Calculated properties

## NbMoSn$_2$S$_8$ (Pmm2, No. 25), V$_{S}^{0}$ (next to 1 Nb and 2 Sn), 24-atom cell, from the pure elements
r²SCAN+rVV10 results
formation energy: 0.3 eV

## Ta2W2S7Te (P3m1), neutral S vacancy (site 5 of 7), 36-atom cell, from the pure elements
PET-OMAD-S (machine-learned potential) results
remark: doubtful: it includes the strain energy of another functional's geometry
formation energy: 3.3 eV

## MgZn$_7$O$_8$ (Cm, No. 8), V$_{Zn}^{0}$ (site 6 of 7), 32-atom cell, from the pure elements
PBEsol+D3 results
remark: doubtful: it includes the strain energy of another functional's geometry
formation energy: 6.3 eV

## Pd$_{12}$CuSn$_3$ (P4/mmm, No. 123), V$_{Pd}^{0}$ (site 3 of 5), 32-atom cell, from the pure elements
r²SCAN results
formation energy: 1.0 eV